First-principles data

We ran r2SCAN+rVV10 on monoclinic Rb₂Ac₂ZrS₆ (#12) and found that its distance to the next valence band is 0.01 eV.
When orthorhombic (H₃O)LiSO₄ (#33) is calculated with r²SCAN, the elastic constant (C44) is 16.1 GPa, the elastic constant (C55) is 16.5 GPa and the elastic constant (C66) is 19.7 GPa.
When monoclinic CsRbRuO₄ (#11) is calculated with r²SCAN, the mean Bader basin volume (Cs) is 34.9 Å³, the mean Bader basin volume (Rb) is 25.5 Å³, the mean Bader basin volume (Ru) is 12.9 Å³ and the mean Bader basin volume (O) is 18.5 Å³.
We ran r²SCAN on Ca2ZnF8 (P-1) and found that its mean Bader charge (Ca) is 1.70 e, its mean Bader charge (Zn) is 1.60 e and its mean Bader charge (F) is -0.63 e.
When Fe(BF4)F (C2/c) is calculated with r2SCAN+U shifted to the HSE06 gap, the refractive index at 589 nm (perpendicular to the bc plane) is 1.38, the refractive index at 589 nm (along b) is 1.38 and the refractive index at 589 nm (along c) is 1.41.
When rhombohedral Sr₂AgSi (#160) is calculated with r2SCAN+rVV10, the computed band gap is 0.00 eV.
We ran r²SCAN on rhombohedral CuAu₆ (#166) and found that its states at the Fermi level per eV per atom of its element (Cu 3d) is 0.099 and its states at the Fermi level per eV per atom of its element (Au 5d) is 0.081.
We ran r²SCAN on tetragonal La₅Ru₂Pt (#140) and found that its wavelength (dip in reflectance) is 410 nm and its reflectance (dip in reflectance) is 52 %.
We ran r²SCAN on orthorhombic Cu₂Au₈Al₃ (#65) and found that its permittivity at 633 nm (ε1) is -20 and its permittivity at 633 nm (ε2) is 10.
When monoclinic La₂TiVS₆ (#14) is calculated with r²SCAN, the elastic constant (C44) is 54.6 GPa, the elastic constant (C55) is 37.3 GPa, the elastic constant (C66) is 46.5 GPa, the elastic constant (C15) is -0.6 GPa, the elastic constant (C25) is -1.7 GPa and the elastic constant (C35) is 4.5 GPa.
When orthorhombic ZrV₂P (#63) is calculated with r²SCAN, the permittivity at 633 nm (ε1) is 4.5 and the permittivity at 633 nm (ε2) is 22.
We ran r2SCAN+U+rVV10 on monoclinic NaBaMnCl₆ (#5) and found that its volume is 27.8 Å³ per atom.
We ran HSE on monoclinic CaCm₂Te₄ (#10) and found that its computed band gap is 1.29 eV.
When rhombohedral AuIn₂Ga (#160) is calculated with r²SCAN, the interband ε2 (3 eV) is 9.5 and the interband ε2 (5 eV) is 2.5.
When inverse spinel Mg2SnO4 (Imma) is calculated with HSE, the computed least direct gap is 4.48 eV, the computed band gap with spin-orbit coupling is 4.48 eV and the computed least direct gap with spin-orbit coupling is 4.48 eV.
We ran r²SCAN on rhombohedral Pd₄In₃Al (#146) and found that its resistivity times mean free path along worst axis is 15.1 ×10⁻¹⁶ Ω m².
When tetragonal RbS₂ (#122) is calculated with r2SCAN+rVV10, the volume is 31.1 Å³ per atom.
When TlPb2NpO8 (Cmmm) is calculated with r²SCAN, the site moments (Np) is 1.10 μB.
We ran r2SCAN+rVV10 on trigonal Cm₂PoS₂ (#164) and found that its volume is 28.4 Å³ per atom.
We ran r²SCAN on tetragonal Sr₂IrPd₃Sn₄ (#115) and found that its unscreened plasma energy of free electrons is 4.48 eV, its least unscreened plasma energy over polarisations is 2.56 eV, its lowest plasmon is 12.20 eV, its plasmonic quality −ε1/ε2 at 633 nm is 0.88, its sunlight absorbed by an opaque piece is 36 % and its daylight through a 10 nm film is 42 %.
We ran r²SCAN on orthorhombic PbLuCuSeS₂ (#63) and found that its field gradient Vzz (Pb) is 12.9 ×10²¹ V/m², its field gradient's asymmetry (Pb) is 0.18, its field gradient Vzz (Lu) is 5.01 ×10²¹ V/m², its field gradient's asymmetry (Lu) is 0.88, its quadrupole coupling size (Lu) is 423 MHz and its highest NQR line (Lu) is 83.2 MHz.
We ran r²SCAN on HfZr2Ni2 (P4/mbm) and found that its reflectance (450 nm) is 51 %, its reflectance (550 nm) is 57 %, its reflectance (633 nm) is 60 % and its reflectance (650 nm) is 62 %.
When LaAgO3 (Pbcm) is calculated with r²SCAN, the mean Bader basin volume (Ag) is 16.7 Å³, the mean Bader basin volume (La) is 18.0 Å³ and the mean Bader basin volume (O) is 13.4 Å³.
When orthorhombic YGa₆Al₅ (#65) is calculated with r²SCAN, the width of hyperbolic range is 0.00 eV and the mean interband ε2 from 800 to 2500 nm is 100.
When hexagonal BiRh₂Te₂ (#194) is calculated with r2SCAN+rVV10, the states at Fermi level with spin-orbit coupling is 0.41 per eV per atom.
When tetragonal Mn₄Ni₂GeSi (#115) is calculated with r²SCAN, the states at the Fermi level is 0.44 per eV per atom.
When monoclinic Sr₃OS₂ (#15) is calculated with r²SCAN, the electron density of states mass is 1.0 m_e, the effective density of conduction states at 300 K is 2.6e+19 per cm³, the distance to the next conduction band is 0.00 eV, the hole mass is 0.81 m_e, the hole density of states mass is 1.0 m_e and the effective density of valence states at 300 K is 2.6e+19 per cm³.
We ran r²SCAN on monoclinic FeZr₂S₄ (#8) and found that its shear modulus is 35.4 GPa, its Young's modulus is 90.7 GPa, its Poisson ratio is 0.28, its density is 4.36 g/cm³, its hydrostatic bulk modulus is 68.8 GPa and its universal anisotropy index is 1.5.
When recoil-free γ-ray resonance absorption by gadolinium-155 in tetragonal Gd₂MoO₆ (#142) is calculated with r²SCAN, the isomer shift against a source in SmPd3 (Gd) is 0.54 mm/s, the quadrupole coupling (Gd) is 4.30 mm/s, the field gradient Vzz (Gd) is 9.78 ×10²¹ V/m² and the field gradient's asymmetry (Gd) is 0.52.
When triclinic C₂₈H₃₂N₂Si₂ (#2) is calculated with r2SCAN+rVV10, the elastic constant (C44) is 9.0 GPa, the elastic constant (C55) is 5.5 GPa, the elastic constant (C66) is 8.3 GPa, the elastic constant (C14) is -3.6 GPa, the elastic constant (C15) is 2.0 GPa and the elastic constant (C16) is -3.2 GPa.
When orthorhombic ErCo₃Si₂ (#74) is calculated with r²SCAN, the states at the Fermi level per eV per atom of its element (Er 5d) is 0.18, the states at the Fermi level per eV per atom of its element (Co 3d) is 0.35 and the states at the Fermi level per eV per atom of its element (Si 3p) is 0.11.
We ran r²SCAN on tetragonal platinum silicide (PtSi) (#129) and found that its reflectance (450 nm) is 43 %, its reflectance (550 nm) is 46 %, its reflectance (633 nm) is 47 % and its reflectance (650 nm) is 47 %.